Simulation summary

## Hf5CN4 (1 0 0) [C2/m, No. 12], 13.9 Å film
PBEsol results
surface energy: 2.83 J/m²

## V3C2 (0 1 0) [Cmcm, No. 63], 18.6 Å film
r2SCAN results
surface energy: 3.95 J/m²

## BeZn4Se3Te2 (1 0 0) [Imm2, No. 44], 6.1 Å film
PBEsol results
surface energy: 0.40 J/m²

## ZrCoCu2 (1 0 0) [I4/mmm, No. 139], 5.4 Å film
HSE06 results
remark: doubtful: it includes the strain energy of another functional's geometry
surface energy: 1.35 J/m²